formula & method & valence offset (film less substrate) [eV] & conduction offset (film less substrate) [eV] \\
\hline
RbF (100) (Fm-3m) grown on RbAu (110) (Pm-3m) & r2SCAN+rVV10 with HSE06 band edges & -5.03 & 2.53 \\
BaTe2 (100) (I4/mcm) grown on WSe2 (0001) (P63/mmc) & r2SCAN+rVV10 with HSE06 band edges & 0.885 & 0.549 \\
HfZrO4 (001) (P-1) [baddeleyite (001)] grown on BiVO4 (010) (C2/c), coincidence cell 2 & r2SCAN+rVV10 with HSE06 band edges & -0.556 & 1.67 \\
BeS (110) (F-43m) grown on BaTe2 (100) (I4/mcm), coincidence cell 2 & r2SCAN+rVV10 with HSE06 band edges & -2.98 & 0.0213 \\